DFT results

binary-encounter-Bethe (BEB) theory on Hartree-Fock orbitals with an ωB97M-V threshold gives gaseous CF3SF5 (name: trifluoromethylsulfur pentafluoride) (remark: not checked against measurements; its ionization threshold is unsure) a σ_ion (total, electron impact, 200 eV) of 10.1 Å², a σ_ion (total, electron impact, 500 eV) of 6.95 Å² and a σ_ion (total, electron impact, 1000 eV) of 4.50 Å².